crystal, system, method, remark, classical (Franck-Condon) emission energy for radiative electron capture at charge +1 [eV], vertical photoionization energy for electron emission from charge state 0 [eV]
m-HfO2, "nearest-neighbor Nb_{Hf}–V_{O} pair, on the O site with 4 Hf neighbours at a mean 2.20 Å, net spin 0 μB at charge +1 and 1 μB at charge 0", HISS, such values missed their lab check, 1.35, 3.10